Simulation summary

ωB97X-D3(BJ) predicts that gaseous Nb(OEt)3⁺ (doublet, cation of: triethoxoniobium) has a Nb-O distance (center to ligand) of 1.817 Å and a O-Nb-O angle of 120 degrees.
rev-vdW-DF2 gives CH3C(CH)CH3/TaSi2(10-12) (Si-terminated) a net Bader charge on the adsorbate of -0.74 e, a work function change on adsorption (one adsorbate per 1.53 nm²) of -0.64 eV and a highest harmonic wavenumber of the adsorbate of 3030 cm-1.
r2SCAN+rVV10 predicts that the reaction O-H* + MoO2Cl2 → O-MoO2Cl* + HCl at a full inhibitor layer of trimethoxy(propyl)silane (bound by Si(nPr)(OMe)3 + H* → SiC5H13O2* + CH4O; 2.3 per nm²), less one molecule per cell, on hydroxylated monoclinic ZrO2 (-111) surface with a bridging OH density of 4.5 nm⁻² (A = 1.33 nm² per cell) (remark: an unconfirmed saddle) has a Bader charge of the reacting O atom at the transition state of -1.19 e, a Bader charge of the reacting H atom at the transition state of 0.61 e, a Bader charge of the reacting Mo atom at the transition state of 2.65 e and a Bader charge of the reacting Cl atom at the transition state of -0.70 e.
r2SCAN gives t-ZrO2 (P42/nmc) with 6.25% N on the anion sites and 3.12% compensating O vacancies (per O site) (unstrained Zr32O58N4 supercell) (remark: the same calculation in r2SCAN+rVV10 missed its lab check) a mean static permittivity (at fixed strain) of 49.3, a lowest principal static permittivity (at fixed strain) of 21.4, a middle principal static permittivity (at fixed strain) of 56.2 and a highest principal static permittivity (at fixed strain) of 70.4.